Computed values

When Ga2Al2BP5 (Cm, #8) is calculated with PBEsol, the formation energy from the elements is -0.4 eV atom⁻¹.

When a substitutional calcium impurity at the magnesium site in BaMgGa (P4/nmm, #129) (1 in 8) is calculated with vdW-DF (remark: doubtful: it includes the strain energy of another functional's geometry), the energy of substitution is 0.1 eV.

We ran HSE12s on the (010) surface of Rb5H3Cl2 (C2/m) (4.3 Å film) (remark: doubtful: it includes the strain energy of another functional's geometry) and found that its surface energy γ is 0.1 J/m2.

When the neutral carbon interstitial in AuAl7 (Fm-3m, #225) (64-atom cell) is calculated with LDA, the near-Fermi-level density of states (DOS, window half-width ≈ 0.4 eV) is 0.368 states/eV per atom.

When ScZrIrAg (F-43m, #216) is calculated with optB86b-vdW, the near-Fermi-level density of states (DOS, window half-width ≈ 0.4 eV) is 0.772 states/eV per atom.

We ran WC on a substitutional hafnium impurity at the zirconium site in Zr3FeAl3Si2 (P-62m, #189) (16.7% Hf) and found that its near-Fermi-level density of states (DOS, window half-width ≈ 0.4 eV) is 0.627 states/eV per atom.

We ran LDA on a (100)-oriented film of SrScIn (about 7 Å thick (on the ordered crystal's own axes), with Al for the outermost In) and found that its calculated bandgap energy is 0.0 eV.

We ran r²SCAN on the Hf3ZrRh2(110) surface (P4/mmm, #123) (9.2 Å film) and found that its vacuum work function is 3.8 eV.

When a neutral vacancy on the selenium sublattice (site 7 of 9) in Pt5SSe9 (P3m1, #156) (45-atom cell, from the pure elements) is calculated with r2SCAN+D3(BJ), the defect formation enthalpy ΔH_f is 2.1 eV.

We ran HSE06 on the KInO2(11-20) surface (P6_3/mmc, #194) (6.6 Å film) and found that its calculated minimum direct band gap is 3.332 eV.

When Zr3Pt2AuAl3 (P-62m, #189) is calculated with r2SCAN+SOC, the mean atomic volume is 18 Å3/atom.

When the FeCo6Pd(11-20) surface (P3m1, #156) (6.3 Å film) is calculated with HSE12, the calculated bandgap energy is 0.0 eV.

We ran MVS on the YAuSi(11-20) surface (P6_3mc, #186) (4.3 Å film) and found that its electron affinity (EA) is 3.7 eV.

When neutral vanadium on the gold site in V2MoAu (P4/mmm, #123) (32-atom cell, from the pure elements) is calculated with rev-vdW-DF2 (remark: doubtful: it includes the strain energy of another functional's geometry), the defect formation enthalpy ΔH_f is 0.1 eV.

We ran LDA on a neutral S vacancy (site 5 of 10) in Hf3ZrTaS10 (P3m1) (45-atom cell) and found that its near-Fermi-level density of states (DOS, window half-width ≈ 0.4 eV) is 0.328 states/eV per atom.

When the neutral carbon interstitial in Hf10In3Sb3 (P-62m, #189) (32-atom cell) is calculated with N12, the near-Fermi-level density of states (DOS, window half-width ≈ 0.4 eV) is 0.636 states/eV per atom.

We ran MACE-MPA-0 (machine-learned potential) on a substitutional aluminum impurity at the platinum site in orthorhombic platinum silicide (Pnma, #62) (1 in 16) and found that its energy of substitution is 1.8 eV.

When RbYTl2I6 (R3) is calculated with PBEsol, the calculated bandgap energy is 2.8 eV.

We ran r2SCAN+rVV10 on H substituting for O (site 3 of 4) in Ag2CuAsO4 (P1) (1 in 16) (remark: doubtful: it includes the strain energy of another functional's geometry) and found that its energy of substitution is 2.2 eV.

When Ti5Zn4Al (P4/mmm, #123) is calculated with HISS, the near-Fermi-level density of states (DOS, window half-width ≈ 0.2 eV) is 0.331 states/eV per atom, the spin polarization ratio near the Fermi energy is 11.73 % and the highest spin moment of any atom is 0.919 μ_B.

When a neutral vacancy on the oxygen sublattice in Ba2CdTeO6 (Fm-3m, #225) (30-atom cell, from the pure elements) is calculated with r²SCAN, the defect formation enthalpy ΔH_f is 3.7 eV.

When the (11-20) surface of Zr4GaSnC2 (P-6m2) (5.0 Å film) is calculated with HSE06 (remark: doubtful), the near-Fermi-level density of states (DOS, window half-width ≈ 0.2 eV) is 0.519 states/eV per atom.

We ran rSCAN on the GaAl2AsSb2(010) surface (Cm, #8) (6.4 Å film) (remark: doubtful: it includes the strain energy of another functional's geometry) and found that its surface energy γ is 0.7 J/m2.

We ran PBEsol on the neutral sodium self-interstitial in Cs2NaVI6 (P-3m1, #164) (30-atom cell) and found that its near-Fermi-level density of states (DOS, window half-width ≈ 0.4 eV) is 0.381 states/eV per atom, its spin polarization ratio near the Fermi energy is 99.92 %, its net magnetic moment of the simulation cell (spin only) is 7 μ_B and its highest spin moment of any atom is 2.254 μ_B.

We ran r²SCAN on Nb2AlC MAX phase and found that its near-Fermi-level density of states (DOS, window half-width ≈ 0.4 eV) is 0.340 states/eV per atom.

We ran SOGGA11 on Zr4CoNi (Cmme, #67) and found that its near-Fermi-level density of states (DOS, window half-width ≈ 0.4 eV) is 1.203 states/eV per atom.

When Ca3Ni2Ga3 (P2_1/m, #11) is calculated with r²SCAN, the near-Fermi-level density of states (DOS, window half-width ≈ 0.4 eV) is 0.584 states/eV per atom.

When the sodium nickelate(010) surface (Pmmn, #59) (11.3 Å film) is calculated with r2SCAN+rVV10, the surface energy γ is 0.4 J/m2.

We ran HSE06 on the magnesium zirconate(11-20) surface (R-3, #148) (8.0 Å film) and found that its average nearest-neighbor distance is 2.002 Å, its film thickness (nucleus to nucleus) is 7.176 Å and its minimum interatomic distance is 1.871 Å.

We ran OFR2 on a substitutional zirconium impurity at the tantalum site in TaPt2Pd (Pmmn, #59) (1 in 8) and found that its near-Fermi-level density of states (DOS, window half-width ≈ 0.4 eV) is 0.467 states/eV per atom.

We ran SevenNet-l3i5+D3(BJ) (machine-learned potential) on Ag2HgSnS3Te (Cm, #8) and found that its Voigt–Reuss–Hill shear modulus is 9.44 GPa, its E_VRH is 26.20 GPa, its Hill-averaged Poisson ratio is 0.389, its polycrystalline longitudinal elastic wave velocity v_l is 2.917 km/s, its transverse sound velocity v_t of the polycrystalline aggregate is 1.246 km/s and its Debye temperature from elastic constants is 141.7 K.

We ran mBEEF on Ru3Sn7 (Im-3m) and found that its calculated energy of the lowest unoccupied state relative to the highest occupied state is 0.000 eV.